Computed values

With r2SCAN+rVV10//rev-vdW-DF2, we obtain for Si2 on tetragonal WSi2(112) with Si termination (remark: the same calculation in rev-vdW-DF2 missed its lab check; the surface itself rearranges) an E_form using SiH4 gas and H2 gas as references of -0.36 eV.

Calculations on Mo(NH)Br4 adsorbed on the Mo/N-terminated (001) surface of β-Mo2N with RPBE//rev-vdW-DF2 (remark: the same calculation in rev-vdW-DF2 missed its lab check) yield a ΔE_f [Mo(s), HBr(g), NH3(g), H2(g) reference] of -4.87 eV.

Calculations on an O vacancy in amorphous In-Ga-Zn oxide (In:Ga:Zn = 1:1:2) (mean over 3 sites with 1 In + 2 Zn around the O site, Fermi level at the conduction band minimum, against ½O2) with HSE06 (remark: a learned potential made the glass; not checked against measurements; some of its traps are shallow in r2SCAN, and may ionise in a larger cell) yield a charged-state formation energy (q = 0) of 3.14 eV.

With optB88-vdW//rev-vdW-DF2, we obtain for adsorbed B atom on Ru(10-15) (remark: the same calculation in rev-vdW-DF2 missed its lab check) an E_form using BH3 gas and H2 gas as references of -1.67 eV.

Calculations on the CH/MoSi2(112) adsorption system (tetragonal phase, Si-terminated, 16.9 Si/nm² preadsorbed) (1.24 nm² cell) with RPBE//rev-vdW-DF2 (remark: the same calculation in rev-vdW-DF2 missed its lab check on clean surfaces; the surface itself rearranges; the layer rearranges into a lower form than its reference; the layer has a lower arrangement that the search missed) yield an E_form using CH4 gas and H2 gas as references of 1.29 eV and a change in E_ads with respect to the pristine surface (positive = less strongly bound) of 0.12 eV.

Calculations on Rh(211) with adsorbed cyclo-C(C)CHCHCHCH with RPBE//rev-vdW-DF2 (remark: the same calculation in rev-vdW-DF2 missed its lab check) yield an E_form using CH4 gas and H2 gas as references of 7.31 eV.

With HSE06 (relaxed in HSE06), we obtain for the Cl_O defect in a-In-Ga-O (In/Ga = 1/1) (at an O site originally bonded to Ga at 1.83 Å, In at 2.09 Å, In at 2.10 Å, Fermi level at the conduction band minimum, against ½Cl2 and ½O2) (remark: a learned potential made the glass; not checked against measurements; one site in one model) a charged-state formation energy (q = +1) of 2.22 eV.

Calculations on one Cl atom replacing one O atom in amorphous In-Ga-Zn oxide (In:Ga:Zn atomic ratio 2:1:2) (at an O site originally bonded to Zn at 2.01 Å, In at 2.08 Å, In at 2.19 Å, In at 2.24 Å, Fermi level at the conduction band minimum, against ½Cl2 and ½O2) with HISS (remark: a learned potential made the glass; not checked against measurements; one site in one model) yield a charged-state formation energy (q = +1) of 2.55 eV.

Calculations on cyclo[CH2CH2CHCHCH] adsorbed on Mo(110) with RPBE//rev-vdW-DF2 (remark: the same calculation in rev-vdW-DF2 missed its lab check) yield an E_form using CH4 gas and H2 gas as references of 5.26 eV.

Calculations on SiHCH3 on the silicon-terminated PtSi(011) surface, Miller index referred to axes b < a < c with r2SCAN+rVV10//rev-vdW-DF2 (remark: the same calculation in rev-vdW-DF2 missed its lab check) yield a formation energy w.r.t. CH4(g) + SiH4(g) + H2(g) of -0.47 eV.

Calculations on Cl_O in a-InGaZnO4 (cooling rate 270 K/ps) (at an O site originally bonded to Ga at 1.82 Å, Ga at 1.84 Å, In at 2.31 Å, Fermi level at the conduction band minimum, against ½Cl2 and ½O2) with HSE06 (remark: a learned potential made the glass; not checked against measurements; one site in one model; may include the glass's own relaxation) yield a charged-state formation energy (q = +1) of 2.58 eV.

With RPBE//rev-vdW-DF2, we obtain for C(ads) on Ir(111) predosed with C to 3.9 atoms per nm² (1.03 nm² cell) (remark: the same calculation in rev-vdW-DF2 missed its lab check on clean surfaces; the search may have missed a lower arrangement of the layer) an E_form using CH4 gas and H2 gas as references of 2.50 eV and a change in E_ads with respect to the pristine surface (positive = less strongly bound) of 0.76 eV.